Calculations on SbTe3Se2 [Pm] with r²SCAN (remark: doubtful: the cell and its end members may not have kept one structure) yield an energy of mixing from SbTe5 and SbSe5 in the P2/m structure of -36.06 meV/atom.